compound  case  theory  remark  internuclear distance of the fluorine-aluminum bond [Å]  bond length between surface F and adsorbate Al [Å]
amorphous Al2O3 with 7.2 F per nm²  surface F atom (bonded to Al, and to Al of the adsorbate; 0.3 Å above the adsorbate-free surface's top heavy atom) beside intact adsorbed AlMe2(OiPr), coverage 0.90 per nm²  r²SCAN+rVV10  one small patch, and a learned potential made the glass; the surface is metastable, as it has a lower form; a bond of the surface opens  1.75  1.85